DFT results

Within RPBE, Ag2AlF5 (P4/mmm) (remark: doubtful: the cell is unstable against strain in DFT) is found to have a c44 of 0.81 GPa and a ν_VRH of 0.401. Within GFN1-xTB (tight binding), InGa3Al2P6 (P3m1) is found to have a c44 of 28.71 GPa, a ν_VRH of 0.283 and an empirically estimated Vickers hardness of 5.430 GPa.